First-principles data

Nb₁₈Si₆C₅S in C2/m, treated as non-magnetic by r²SCAN -> formation energy -0.69 eV/atom